DFT results

HSE06 on r²SCAN geometries run on low-density amorphous InGaZnO₄ (5.53 g/cm³), O atom (bonded to 1 In, 2 Ga and 1 Zn at 1.90 to 2.24 Å), defect-free, quenched sample 1 (remark: such values missed their lab check; a learned potential made the glass) finished: ¹⁷O quadrupole coupling constant (C_Q) = 2.43 MHz